Simulation summary

With HSE06, we obtain for a Ge–Al defect pair (Ge_Y–Al_Y) in cubic Y₂O₃ (most stable configuration of each charge state) (remark: not checked against measurements) a relaxation volume (charge +1, Fermi level at the valence band top) of -23.0 Å³, a relaxation volume (charge +1, Fermi level at the conduction band bottom) of -18.4 Å³, a slope of the formation energy with tensile biaxial strain in the (001) plane (charge +1, Fermi level at the valence band top, minimum over orientations) of 162 meV/%, a slope of the formation energy with tensile biaxial strain in the (001) plane (charge +1, Fermi level at the valence band top, maximum over orientations) of 311 meV/%, a slope of the formation energy with tensile strain under uniaxial stress along [110] (charge +1, Fermi level at the valence band top, minimum over orientations) of 29 meV/% and a slope of the formation energy with tensile strain under uniaxial stress along [110] (charge +1, Fermi level at the valence band top, maximum over orientations) of 177 meV/%.

Calculations on a Cu–Sn defect pair (Cuᵢ–Sn_Hf) in baddeleyite-type HfO₂ (most stable configuration of each charge state) with r²SCAN (remark: not checked against measurements) yield a relaxation volume (charge +1, Fermi level at the valence band top) of 6.9 Å³, a relaxation volume (charge +1, Fermi level at the conduction band bottom) of 7.8 Å³, a slope of the formation energy with tensile biaxial strain in the (001) plane (charge +1, Fermi level at the valence band top) of -76 meV/% and a slope of the formation energy with tensile strain under uniaxial stress along [100] (charge +1, Fermi level at the valence band top) of -9 meV/%.